Relaxed structures from a DFT study of N on Si's site at the C core of the basal 30° Shockley partial in SiC (P63mc)

They can include metastable forms and reference structures, such as a clean host or a free molecule. Learned potentials proposed many of the starting structures, and made any amorphous part.

The defect in the dipole's cell (C448NSi447, net moment 1 μB), relaxed in r2SCAN:
896
Lattice="19.1785 -20.1684 -0.681 18.2296 20.1684 0.7312 0 0 12.3107" pbc="T T T"
Si 20.814 -2.2 0.134
C 15.377 -0.329 0.082
Si 11.866 0.273 0.077
C 17.273 -17.957 0.19
Si 20.842 -17.336 0.194
C 20.892 -15.445 0.249
C 20.894 -5.354 0.243
Si 19.102 -4.728 0.23
C 19.047 -2.833 0.159
C 24.43 -2.801 0.186
Si 15.479 -2.217 0.191
Si 26.207 -2.138 0.198
C 15.555 -15.434 0.285
Si 19.117 -14.81 0.259
C 19.143 -12.914 0.291
C 24.504 -12.929 0.318
Si 15.586 -12.286 0.324
Si 20.928 -12.291 0.292
C 15.591 -10.4 0.324
C 20.933 -10.399 0.304
Si 17.368 -9.77 0.302
Si 22.715 -9.766 0.325
C 17.359 -7.877 0.284
C 22.705 -7.864 0.319
Si 15.578 -7.256 0.298
Si 20.917 -7.245 0.285
C 15.555 -5.371 0.271
Si 13.773 -4.749 0.309
Si 24.472 -4.698 0.28
C 13.726 -2.856 0.27
C 13.806 -12.901 0.363
C 10.257 -10.386 0.424
C 26.289 -10.408 0.388
Si 12.035 -9.767 0.373
C 12.03 -7.883 0.354
Si 10.251 -7.27 0.41
Si 26.284 -7.215 0.394
C 10.245 -5.391 0.411
C 26.279 -5.302 0.36
Si 10.243 -2.292 0.357
Si 28.072 -9.772 0.455
C 28.067 -7.859 0.48
Si 8.474 -4.761 0.48
Si 29.894 -4.7 0.544
C 8.478 -2.873 0.509
C 31.672 -5.352 0.596
C 29.939 -2.803 0.604
Si 5.014 -2.215 0.632
C 3.231 -2.839 0.654
Si 31.754 -2.192 0.689
C 5.133 -0.322 0.708
Si 8.692 0.28 0.66
C 31.881 -0.297 0.835
Si 3.356 0.311 0.755
Si 35.425 0.321 0.834
Si 30.143 0.344 0.909
C 3.435 2.2 0.872
C 8.86 2.135 1.041
C 30.204 2.243 1.025
Si 7.058 2.794 0.954
Si 33.743 2.845 0.96
C 7.094 4.687 1.006
Si 5.306 5.337 0.969
Si 7.114 7.855 1.045
Si 28.481 2.972 1.142
Si 10.703 5.295 1.14
Si 32.019 5.376 1.068
C 10.692 7.209 1.133
C 28.492 4.828 1.162
Si 26.711 5.422 1.24
C 26.71 7.299 1.23
Si 12.474 7.852 1.214
Si 28.488 7.908 1.17
C 12.465 9.752 1.22
Si 24.927 10.403 1.223
C 24.929 12.286 1.214
Si 12.472 12.921 1.249
C 24.998 2.252 1.316
C 12.503 4.686 1.272
C 23.183 4.753 1.322
Si 16.078 5.35 1.334
Si 21.405 5.373 1.344
C 16.053 7.246 1.288
C 21.385 7.265 1.31
Si 17.829 7.876 1.307
Si 23.155 7.898 1.283
C 17.818 9.765 1.293
C 23.151 9.778 1.262
Si 14.249 10.389 1.264
Si 19.597 10.4 1.29
C 14.253 12.29 1.282
C 19.603 12.293 1.295
Si 17.827 12.915 1.305
Si 23.16 12.915 1.261
C 17.853 14.805 1.335
C 23.178 14.802 1.287
Si 16.081 15.438 1.336
Si 21.414 15.435 1.328
Si 25.072 0.352 1.438
C 14.348 2.191 1.434
C 19.705 2.215 1.43
Si 12.537 2.79 1.375
Si 17.917 2.836 1.431
Si 23.223 2.865 1.372
C 17.866 4.726 1.362
C 16.134 17.334 1.397
Si 17.925 17.964 1.411
C 23.34 -0.298 1.527
Si 19.802 0.32 1.535
C 18.008 19.859 1.489
C 18.051 -0.321 1.574
Si 14.455 0.3 1.609
C 19.937 -17.961 1.718
Si 18.171 -17.33 1.737
C 16.386 -2.843 1.731
C 21.726 -2.823 1.696
Si 18.144 -2.209 1.686
Si 23.499 -2.182 1.69
C 12.673 -0.349 1.705
C 18.219 -15.44 1.793
Si 16.449 -14.805 1.823
Si 21.795 -14.817 1.799
C 21.82 -12.917 1.83
Si 18.253 -12.29 1.834
C 18.26 -10.401 1.84
Si 20.039 -9.768 1.839
C 14.693 -7.878 1.846
C 20.029 -7.872 1.825
Si 18.246 -7.252 1.817
C 18.221 -5.363 1.78
C 23.58 -5.336 1.821
Si 16.436 -4.737 1.792
Si 21.779 -4.719 1.777
C 27.206 -2.723 1.817
Si 12.827 -2.231 1.81
C 16.472 -12.912 1.854
Si 12.924 -12.272 1.912
Si 23.608 -12.296 1.854
C 12.927 -10.394 1.904
C 23.611 -10.399 1.872
Si 14.702 -9.769 1.866
Si 25.395 -9.763 1.917
C 25.387 -7.851 1.923
Si 12.912 -7.262 1.882
Si 23.597 -7.233 1.863
C 12.892 -5.376 1.865
Si 11.113 -4.754 1.94
Si 27.19 -4.657 1.905
Si 9.365 -9.769 1.97
C 9.363 -7.891 1.955
Si 7.59 -7.27 2.012
Si 28.965 -7.227 2.036
C 7.598 -5.392 2.03
C 11.069 -2.834 1.951
C 28.975 -5.32 2.052
Si 5.838 -4.745 2.095
Si 7.661 -2.254 2.103
Si 29.051 -2.16 2.144
Si 32.581 -4.723 2.159
C 5.875 -2.853 2.152
C 32.632 -2.826 2.226
Si 2.354 -2.209 2.204
C 7.817 -0.365 2.197
Si 34.432 -2.201 2.263
C 2.438 -0.314 2.274
Si 0.678 0.317 2.305
Si 6.03 0.29 2.272
Si 27.635 0.55 2.347
C 34.523 -0.306 2.361
Si 32.764 0.329 2.4
Si 4.348 2.819 2.432
C 29.274 -0.293 2.454
C 6.129 2.176 2.451
C 32.847 2.22 2.494
C 4.397 4.712 2.491
Si 31.094 2.862 2.565
C 9.797 4.651 2.646
C 31.127 4.751 2.613
Si 8.004 5.31 2.571
C 8.01 7.22 2.592
C 27.62 2.369 2.705
Si 9.789 2.739 2.651
Si 29.372 5.42 2.693
C 29.377 7.298 2.701
Si 9.794 7.847 2.662
C 9.788 9.752 2.685
Si 11.57 10.391 2.75
Si 25.852 2.918 2.825
C 25.828 4.792 2.797
Si 13.398 5.331 2.812
Si 24.055 5.398 2.845
C 13.376 7.232 2.769
C 24.044 7.283 2.819
Si 15.155 7.866 2.816
Si 20.494 7.885 2.846
Si 25.819 7.906 2.775
C 15.144 9.759 2.809
C 20.486 9.771 2.828
C 25.816 9.78 2.754
Si 16.926 10.394 2.829
Si 22.263 10.404 2.805
C 11.569 12.299 2.774
C 16.932 12.291 2.84
C 22.268 12.294 2.802
Si 15.152 12.915 2.83
Si 20.496 12.916 2.833
C 11.613 2.139 2.911
C 22.355 2.229 2.931
C 15.193 4.715 2.876
C 20.527 4.736 2.895
Si 18.746 5.361 2.894
C 18.721 7.255 2.853
C 15.178 14.807 2.86
C 20.518 14.803 2.861
Si 18.75 15.436 2.882
C 18.799 17.331 2.938
C 26.054 -0.248 2.99
Si 22.443 0.334 3.047
C 17.04 2.207 2.981
Si 15.244 2.825 2.96
Si 20.576 2.847 2.955
C 15.405 -0.332 3.138
C 20.695 -0.311 3.094
Si 17.149 0.311 3.093
C 19.044 -2.833 3.24
Si 20.81 -2.199 3.215
C 17.273 -17.957 3.267
Si 20.84 -17.334 3.271
C 20.891 -15.443 3.327
Si 19.116 -14.81 3.337
C 15.561 -5.374 3.346
C 20.893 -5.354 3.323
Si 19.101 -4.728 3.309
C 13.742 -2.865 3.334
C 24.446 -2.789 3.263
Si 15.489 -2.22 3.261
Si 26.235 -2.119 3.281
Si 11.795 0.256 3.299
C 15.555 -15.433 3.362
C 13.807 -12.902 3.44
C 19.142 -12.914 3.369
C 24.501 -12.927 3.395
Si 15.586 -12.287 3.4
Si 20.927 -12.291 3.37
C 15.592 -10.402 3.399
C 20.932 -10.399 3.382
Si 12.037 -9.772 3.45
Si 17.369 -9.771 3.379
Si 22.714 -9.766 3.404
C 12.033 -7.89 3.432
C 17.361 -7.878 3.361
C 22.704 -7.864 3.398
Si 15.582 -7.259 3.376
Si 20.917 -7.245 3.364
C 26.281 -5.302 3.436
Si 13.781 -4.755 3.384
Si 24.478 -4.692 3.357
C 10.256 -10.386 3.502
C 26.289 -10.407 3.467
Si 28.072 -9.773 3.534
Si 10.252 -7.285 3.482
Si 26.285 -7.215 3.471
C 10.247 -5.415 3.486
C 28.067 -7.859 3.557
Si 8.475 -4.792 3.571
Si 29.893 -4.702 3.627
C 8.475 -2.92 3.624
Si 10.229 -2.319 3.59
C 31.672 -5.352 3.675
C 3.218 -2.845 3.728
C 29.936 -2.804 3.694
Si 4.997 -2.222 3.708
Si 31.749 -2.188 3.773
C 5.079 -0.328 3.777
Si 3.33 0.311 3.825
Si 8.597 0.263 3.829
C 31.862 -0.293 3.931
Si 35.427 0.321 3.91
C 3.431 2.2 3.948
Si 30.103 0.352 4.004
Si 7.04 2.799 4.033
Si 33.743 2.846 4.037
Si 5.302 5.34 4.047
C 10.221 -0.509 4.144
C 8.817 2.137 4.106
C 30.206 2.241 4.109
C 7.085 4.692 4.083
Si 32.02 5.376 4.146
Si 7.112 7.857 4.125
Si 28.476 2.928 4.228
C 28.487 4.804 4.244
Si 10.702 5.297 4.215
C 10.692 7.21 4.212
Si 28.488 7.909 4.248
C 12.505 4.688 4.342
Si 26.713 5.416 4.318
C 26.71 7.296 4.307
Si 12.474 7.852 4.292
C 12.465 9.752 4.298
C 23.15 9.777 4.339
Si 14.249 10.389 4.342
Si 24.927 10.401 4.299
C 24.929 12.282 4.289
Si 12.472 12.921 4.327
Si 23.158 12.909 4.337
C 24.998 2.261 4.39
Si 12.54 2.797 4.438
Si 23.224 2.866 4.448
C 17.865 4.725 4.441
C 23.182 4.754 4.399
Si 16.077 5.349 4.413
Si 21.405 5.373 4.421
C 16.052 7.245 4.367
C 21.384 7.265 4.387
Si 17.828 7.876 4.385
Si 23.154 7.897 4.36
C 17.818 9.765 4.37
Si 19.597 10.399 4.368
C 14.253 12.29 4.36
C 19.603 12.292 4.372
Si 17.828 12.915 4.383
C 17.853 14.804 4.412
C 23.173 14.792 4.362
Si 16.081 15.437 4.414
Si 21.409 15.431 4.404
Si 25.112 0.369 4.498
C 14.359 2.193 4.503
C 19.704 2.215 4.51
Si 17.916 2.836 4.511
C 16.134 17.333 4.473
Si 17.924 17.963 4.488
C 23.361 -0.289 4.588
Si 19.794 0.32 4.618
C 18.009 19.859 4.564
C 18.038 -0.319 4.661
Si 14.535 0.299 4.668
C 19.937 -17.961 4.797
Si 18.171 -17.33 4.816
C 16.378 -2.84 4.815
C 21.731 -2.82 4.771
Si 18.139 -2.208 4.767
Si 23.503 -2.175 4.763
C 12.846 -0.363 4.756
C 18.218 -15.44 4.871
Si 16.449 -14.805 4.902
Si 21.793 -14.814 4.877
C 16.472 -12.911 4.932
C 21.819 -12.916 4.908
Si 18.253 -12.29 4.913
Si 23.608 -12.298 4.933
C 18.259 -10.401 4.918
Si 14.707 -9.775 4.944
Si 20.038 -9.769 4.918
C 14.705 -7.891 4.924
C 20.028 -7.872 4.904
Si 18.244 -7.252 4.895
Si 23.597 -7.233 4.939
C 12.927 -5.415 4.943
C 18.219 -5.363 4.86
C 23.581 -5.337 4.895
Si 16.432 -4.735 4.872
Si 21.782 -4.717 4.853
C 27.197 -2.733 4.898
Si 12.87 -2.258 4.881
Si 12.925 -12.272 4.99
C 12.929 -10.394 4.982
C 23.611 -10.4 4.951
Si 25.395 -9.764 4.996
C 9.365 -7.889 5.037
C 25.388 -7.851 5.001
Si 12.93 -7.283 4.959
Si 11.152 -4.836 5.013
Si 27.188 -4.66 4.983
C 11.166 -3.008 5.015
Si 9.366 -9.769 5.05
Si 7.586 -7.282 5.091
Si 28.965 -7.228 5.115
C 7.586 -5.414 5.108
C 28.972 -5.324 5.131
Si 5.826 -4.76 5.172
Si 32.583 -4.725 5.236
C 5.839 -2.875 5.228
Si 7.599 -2.26 5.175
Si 29.022 -2.149 5.223
C 32.638 -2.829 5.302
Si 2.351 -2.21 5.284
Si 34.435 -2.202 5.34
C 7.609 -0.368 5.25
C 2.433 -0.315 5.358
C 34.531 -0.306 5.437
Si 0.675 0.317 5.387
Si 5.927 0.293 5.358
C 29.162 -0.263 5.515
Si 32.777 0.331 5.469
C 6.105 2.18 5.53
Si 4.338 2.826 5.512
C 32.851 2.221 5.572
Si 31.099 2.864 5.639
C 4.391 4.716 5.568
Si 8.004 5.303 5.646
Si 9.801 2.73 5.709
C 9.797 4.643 5.719
C 31.129 4.753 5.69
C 8.009 7.215 5.669
Si 9.793 7.84 5.742
C 27.592 2.373 5.778
Si 29.373 5.422 5.762
C 13.374 7.227 5.848
C 29.378 7.299 5.776
C 9.788 9.748 5.764
C 25.816 9.781 5.831
Si 11.569 10.389 5.828
C 10.24 -0.518 5.869
Si 25.838 2.929 5.9
C 25.823 4.799 5.877
Si 13.392 5.326 5.891
Si 24.052 5.401 5.922
C 18.722 7.255 5.93
C 24.042 7.285 5.897
Si 15.153 7.865 5.894
Si 20.494 7.884 5.924
Si 25.818 7.906 5.852
C 15.143 9.758 5.887
C 20.486 9.77 5.905
Si 16.925 10.393 5.907
Si 22.262 10.402 5.883
C 11.569 12.297 5.852
C 16.932 12.29 5.918
C 22.268 12.29 5.881
Si 15.153 12.914 5.908
Si 20.495 12.914 5.911
C 15.179 14.806 5.938
C 20.516 14.801 5.939
C 25.947 -0.285 6.047
C 11.638 2.154 5.967
C 22.36 2.23 6.009
Si 15.236 2.824 6.038
Si 20.578 2.847 6.032
C 15.189 4.713 5.956
C 20.529 4.736 5.973
Si 18.747 5.361 5.971
Si 18.749 15.436 5.96
C 18.796 17.33 6.017
Si 22.455 0.335 6.116
Si 27.59 0.554 6.141
C 17.034 2.207 6.063
C 20.705 -0.311 6.169
Si 11.859 0.265 6.203
Si 17.139 0.312 6.192
C 17.273 -17.957 6.346
C 19.048 -2.833 6.317
C 24.43 -2.801 6.342
Si 20.814 -2.2 6.291
C 15.386 -0.327 6.251
Si 20.84 -17.335 6.351
C 15.554 -15.434 6.44
C 20.891 -15.444 6.406
Si 19.117 -14.81 6.416
C 19.143 -12.914 6.447
Si 20.928 -12.292 6.449
C 17.359 -7.877 6.441
Si 20.917 -7.245 6.441
C 15.557 -5.371 6.428
C 20.894 -5.354 6.399
Si 19.102 -4.728 6.386
Si 24.472 -4.698 6.435
C 13.731 -2.853 6.437
Si 15.483 -2.215 6.353
Si 26.207 -2.138 6.353
C 13.806 -12.902 6.519
C 24.505 -12.935 6.472
Si 15.585 -12.286 6.48
C 15.592 -10.401 6.481
C 20.933 -10.4 6.46
C 26.289 -10.411 6.545
Si 12.037 -9.772 6.53
Si 17.368 -9.771 6.458
Si 22.715 -9.767 6.482
C 12.033 -7.89 6.51
C 22.705 -7.864 6.475
Si 15.579 -7.257 6.454
C 26.279 -5.302 6.516
Si 13.775 -4.747 6.468
Si 10.238 -2.316 6.479
C 10.257 -10.388 6.58
Si 28.071 -9.774 6.612
C 28.066 -7.86 6.635
Si 10.255 -7.283 6.57
Si 26.284 -7.215 6.55
C 10.252 -5.412 6.573
Si 8.479 -4.8 6.629
Si 29.895 -4.701 6.7
C 8.488 -2.939 6.651
Si 8.664 0.227 6.709
C 31.673 -5.352 6.752
C 3.213 -2.849 6.809
C 29.94 -2.803 6.759
Si 4.99 -2.226 6.79
Si 31.754 -2.192 6.844
C 5.058 -0.335 6.885
Si 3.322 0.308 6.921
C 31.882 -0.297 6.99
Si 35.424 0.32 6.99
C 3.43 2.198 7.029
Si 30.144 0.344 7.064
Si 7.058 2.769 7.102
Si 33.742 2.846 7.116
Si 5.309 5.328 7.123
C 8.85 2.083 7.162
C 30.204 2.243 7.18
C 7.094 4.671 7.158
Si 32.019 5.376 7.224
Si 7.114 7.851 7.203
Si 28.481 2.972 7.297
C 28.492 4.828 7.318
Si 10.691 5.269 7.302
C 10.686 7.192 7.295
Si 28.488 7.907 7.326
C 12.496 4.681 7.426
Si 26.711 5.421 7.395
C 16.053 7.245 7.444
C 26.709 7.299 7.385
Si 12.47 7.845 7.371
Si 23.154 7.897 7.439
C 12.463 9.747 7.376
C 17.818 9.765 7.448
C 23.149 9.777 7.418
Si 14.247 10.387 7.419
Si 19.597 10.399 7.446
Si 24.926 10.4 7.379
C 14.252 12.288 7.437
C 24.928 12.28 7.372
Si 12.472 12.921 7.405
Si 23.157 12.905 7.417
C 23.169 14.784 7.443
C 24.998 2.252 7.471
Si 12.525 2.787 7.518
Si 23.223 2.865 7.528
C 17.865 4.726 7.518
C 23.183 4.753 7.478
Si 16.078 5.35 7.49
Si 21.405 5.373 7.499
C 21.384 7.265 7.465
Si 17.828 7.876 7.462
C 19.604 12.292 7.451
Si 17.828 12.915 7.461
C 17.853 14.804 7.491
Si 16.081 15.437 7.492
Si 21.407 15.429 7.483
Si 25.073 0.352 7.593
C 14.338 2.192 7.586
C 19.705 2.216 7.586
Si 17.917 2.837 7.587
C 16.133 17.333 7.553
Si 17.923 17.963 7.568
C 18.006 19.858 7.647
C 18.053 -0.321 7.735
C 23.341 -0.298 7.683
Si 19.803 0.32 7.693
Si 18.145 -2.209 7.844
Si 23.499 -2.182 7.846
Si 14.434 0.304 7.764
C 19.935 -17.961 7.875
Si 18.171 -17.33 7.894
C 18.218 -15.44 7.949
C 18.221 -5.363 7.937
Si 16.436 -4.736 7.949
Si 21.78 -4.719 7.932
C 16.387 -2.843 7.89
C 21.727 -2.823 7.852
C 12.629 -0.335 7.865
Si 16.449 -14.805 7.979
Si 21.8 -14.821 7.955
C 16.472 -12.911 8.01
C 21.823 -12.921 7.986
Si 18.253 -12.29 7.99
Si 23.612 -12.303 8.01
C 18.259 -10.401 7.996
C 23.612 -10.404 8.028
Si 14.7 -9.767 8.022
Si 20.039 -9.769 7.995
C 14.69 -7.874 8.002
C 20.029 -7.872 7.981
Si 12.908 -7.256 8.037
Si 18.245 -7.251 7.973
Si 23.597 -7.233 8.019
C 12.883 -5.365 8.021
C 23.58 -5.337 7.976
C 27.206 -2.723 7.972
Si 12.808 -2.216 7.968
Si 12.924 -12.272 8.069
C 12.927 -10.394 8.061
Si 9.364 -9.771 8.128
Si 25.395 -9.766 8.073
C 9.362 -7.894 8.114
C 25.387 -7.853 8.078
Si 11.1 -4.734 8.1
Si 27.19 -4.657 8.06
C 11.04 -2.792 8.112
C 7.716 -0.484 8.115
Si 7.588 -7.274 8.171
Si 28.965 -7.227 8.191
C 7.593 -5.399 8.187
C 28.975 -5.32 8.207
Si 5.827 -4.761 8.248
Si 7.636 -2.299 8.206
Si 32.581 -4.723 8.315
C 5.853 -2.883 8.299
Si 29.052 -2.16 8.299
C 32.633 -2.826 8.382
Si 2.35 -2.211 8.363
Si 34.433 -2.202 8.419
C 2.425 -0.316 8.444
Si 6.047 0.267 8.412
C 34.523 -0.306 8.519
Si 0.672 0.317 8.468
Si 27.635 0.55 8.503
C 29.275 -0.293 8.609
Si 32.764 0.329 8.556
C 6.142 2.152 8.605
Si 4.357 2.807 8.587
C 4.404 4.701 8.646
C 32.847 2.22 8.65
Si 31.094 2.862 8.721
Si 8.005 5.286 8.724
C 8.01 7.204 8.747
Si 9.769 2.642 8.808
C 9.778 4.59 8.814
C 31.127 4.751 8.769
Si 29.371 5.42 8.849
Si 9.791 7.839 8.818
C 9.787 9.747 8.84
C 27.621 2.369 8.86
C 13.376 7.227 8.924
C 29.377 7.298 8.858
Si 25.818 7.905 8.931
C 25.816 9.779 8.911
Si 11.568 10.387 8.905
C 11.569 12.296 8.929
Si 25.852 2.918 8.98
C 15.191 4.713 9.03
C 25.828 4.792 8.953
Si 13.396 5.327 8.965
Si 18.746 5.361 9.049
Si 24.055 5.398 9
C 18.722 7.255 9.008
C 24.044 7.283 8.975
Si 15.155 7.865 8.971
Si 20.494 7.885 9.002
C 15.143 9.757 8.964
C 20.486 9.77 8.984
Si 16.925 10.394 8.985
Si 22.262 10.403 8.962
C 16.932 12.29 8.996
C 22.268 12.291 8.962
Si 15.152 12.914 8.985
Si 20.496 12.915 8.99
C 15.178 14.806 9.016
C 20.517 14.801 9.02
Si 18.75 15.435 9.039
C 26.054 -0.248 9.146
C 11.61 2.149 9.066
C 17.035 2.206 9.135
C 22.356 2.23 9.087
Si 15.237 2.824 9.113
Si 20.576 2.847 9.11
C 20.528 4.736 9.051
C 18.796 17.329 9.096
Si 17.14 0.311 9.248
Si 22.444 0.335 9.203
C 15.388 -0.332 9.291
C 20.696 -0.312 9.25
C 17.273 -17.957 9.423
Si 20.843 -17.337 9.425
C 19.046 -2.833 9.396
C 24.447 -2.788 9.418
Si 15.481 -2.219 9.415
Si 20.812 -2.199 9.37
Si 26.235 -2.119 9.437
C 15.555 -15.433 9.517
C 20.893 -15.446 9.482
Si 19.118 -14.811 9.492
C 19.144 -12.915 9.524
Si 20.928 -12.292 9.525
C 20.933 -10.4 9.537
Si 17.368 -9.77 9.535
C 17.358 -7.877 9.517
Si 15.578 -7.255 9.531
Si 20.917 -7.245 9.519
C 15.555 -5.37 9.501
C 20.893 -5.354 9.478
Si 13.774 -4.746 9.537
Si 19.101 -4.728 9.465
Si 24.478 -4.691 9.512
C 13.728 -2.856 9.488
Si 11.73 0.298 9.473
C 13.807 -12.901 9.596
C 24.509 -12.941 9.55
Si 15.586 -12.285 9.556
C 15.591 -10.399 9.555
C 26.289 -10.411 9.621
Si 12.035 -9.767 9.606
Si 22.715 -9.767 9.559
C 12.029 -7.883 9.587
C 22.705 -7.866 9.553
Si 10.249 -7.274 9.637
Si 26.285 -7.215 9.626
C 10.239 -5.399 9.641
C 26.282 -5.302 9.591
C 10.256 -10.385 9.659
Si 28.071 -9.774 9.688
C 28.067 -7.86 9.712
Si 8.47 -4.776 9.723
C 31.672 -5.352 9.83
Si 29.893 -4.702 9.782
C 8.448 -2.893 9.764
C 29.935 -2.804 9.849
Si 10.157 -2.221 9.754
C 3.225 -2.843 9.885
Si 5.007 -2.219 9.858
Si 31.749 -2.188 9.929
C 5.106 -0.327 9.933
Si 3.346 0.309 9.982
C 31.861 -0.294 10.087
Si 35.427 0.321 10.069
C 3.437 2.198 10.104
Si 30.103 0.352 10.16
Si 7.06 2.741 10.188
Si 33.743 2.846 10.193
C 7.11 4.651 10.24
Si 5.315 5.319 10.202
N 8.737 0.398 10.322
C 8.843 1.954 10.331
C 30.206 2.241 10.264
Si 32.02 5.376 10.301
Si 7.116 7.85 10.279
Si 28.476 2.928 10.384
C 28.487 4.804 10.399
Si 10.698 5.28 10.367
C 10.69 7.199 10.363
Si 12.472 7.847 10.446
Si 28.488 7.91 10.404
C 24.929 12.285 10.45
C 10.031 -0.332 10.453
C 24.998 2.261 10.545
C 12.505 4.688 10.498
Si 26.713 5.416 10.473
C 16.052 7.244 10.522
C 21.385 7.265 10.543
C 26.71 7.297 10.463
Si 17.828 7.876 10.54
Si 23.155 7.898 10.516
C 12.464 9.749 10.453
C 17.818 9.765 10.526
C 23.15 9.778 10.496
Si 14.248 10.387 10.497
Si 19.597 10.399 10.524
Si 24.927 10.403 10.457
C 14.252 12.289 10.515
C 19.603 12.292 10.529
Si 12.471 12.921 10.482
Si 17.828 12.915 10.539
Si 23.159 12.911 10.498
C 23.175 14.794 10.526
Si 12.54 2.802 10.599
Si 23.224 2.866 10.603
C 17.864 4.725 10.596
C 23.182 4.754 10.555
Si 16.076 5.348 10.567
Si 21.405 5.373 10.576
C 17.853 14.804 10.569
Si 16.082 15.437 10.57
Si 21.412 15.433 10.561
C 16.134 17.333 10.63
Si 17.925 17.963 10.646
C 23.361 -0.289 10.743
Si 25.112 0.369 10.653
C 14.352 2.191 10.657
C 19.702 2.215 10.665
Si 17.914 2.835 10.665
C 18.008 19.858 10.726
C 18.034 -0.32 10.812
Si 14.506 0.296 10.814
Si 19.792 0.319 10.771
C 21.732 -2.82 10.927
Si 18.137 -2.209 10.921
Si 23.504 -2.175 10.918
C 12.795 -0.363 10.901
C 19.94 -17.962 10.951
Si 18.172 -17.331 10.971
C 18.219 -15.441 11.026
Si 21.794 -14.813 11.031
C 18.218 -5.362 11.014
Si 16.431 -4.734 11.026
Si 21.782 -4.717 11.008
C 16.375 -2.84 10.966
Si 12.85 -2.251 11.03
Si 16.449 -14.805 11.056
C 16.472 -12.911 11.087
C 21.821 -12.916 11.063
Si 12.925 -12.27 11.145
Si 18.253 -12.29 11.067
Si 23.611 -12.301 11.086
C 12.927 -10.391 11.138
C 18.259 -10.401 11.073
C 23.612 -10.402 11.104
Si 14.704 -9.771 11.099
Si 20.038 -9.769 11.072
Si 25.395 -9.765 11.15
C 14.698 -7.884 11.079
C 20.027 -7.872 11.059
Si 12.921 -7.271 11.114
Si 18.243 -7.251 11.05
Si 23.597 -7.233 11.094
C 12.911 -5.397 11.096
C 23.581 -5.337 11.05
Si 27.188 -4.66 11.139
C 27.197 -2.733 11.053
Si 9.366 -9.764 11.205
C 9.364 -7.882 11.191
C 25.388 -7.851 11.155
Si 7.588 -7.269 11.248
Si 11.136 -4.798 11.159
C 11.128 -2.95 11.156
Si 28.965 -7.228 11.269
C 7.592 -5.393 11.267
C 28.972 -5.324 11.286
Si 5.839 -4.737 11.327
Si 7.635 -2.186 11.304
Si 32.583 -4.725 11.391
C 5.87 -2.836 11.382
Si 2.36 -2.208 11.44
Si 29.022 -2.149 11.378
C 7.777 -0.214 11.364
C 32.637 -2.829 11.457
Si 34.435 -2.202 11.496
C 2.451 -0.314 11.515
Si 0.684 0.316 11.544
Si 5.995 0.333 11.473
C 34.53 -0.307 11.593
Si 32.776 0.331 11.625
C 29.162 -0.263 11.67
C 6.106 2.2 11.69
C 32.851 2.221 11.727
Si 4.339 2.832 11.666
C 4.394 4.718 11.724
Si 31.098 2.864 11.795
C 31.128 4.753 11.846
Si 8.01 5.297 11.801
C 8.011 7.211 11.824
C 27.592 2.373 11.933
Si 9.827 2.727 11.897
C 9.802 4.641 11.876
Si 29.373 5.423 11.918
C 29.378 7.3 11.931
Si 9.794 7.841 11.893
C 9.788 9.749 11.917
C 25.823 4.799 12.032
Si 13.395 5.327 12.047
C 13.375 7.228 12.002
Si 15.154 7.865 12.049
Si 25.819 7.907 12.007
C 15.144 9.758 12.042
C 25.817 9.783 11.988
Si 11.569 10.389 11.982
Si 22.263 10.404 12.04
C 11.569 12.297 12.007
C 22.268 12.293 12.039
C 11.657 2.159 12.138
Si 25.838 2.929 12.055
C 15.19 4.712 12.11
C 20.529 4.736 12.128
Si 18.747 5.361 12.126
Si 24.052 5.401 12.078
C 18.722 7.255 12.085
C 24.043 7.286 12.053
Si 20.495 7.885 12.079
C 20.487 9.771 12.061
Si 16.925 10.394 12.062
C 16.931 12.29 12.073
Si 15.152 12.914 12.063
Si 20.496 12.917 12.068
C 15.179 14.806 12.093
C 20.519 14.804 12.097
Si 18.751 15.437 12.116
C 10.234 -0.482 12.151
C 25.947 -0.285 12.202
C 17.033 2.206 12.216
C 22.359 2.229 12.163
Si 15.236 2.822 12.193
Si 20.578 2.847 12.187
C 18.802 17.332 12.174
C 20.704 -0.312 12.322
Si 17.134 0.311 12.34
Si 22.455 0.335 12.27
Si 27.59 0.553 12.297
